Computed values

crystal	space group	method	colour CIELAB (L*)	colour CIELAB (a*)	colour CIELAB (b*)	colour CIELAB (C*)
LiAcPd2Ge2	P-3m1	r²SCAN	79	-8	21	22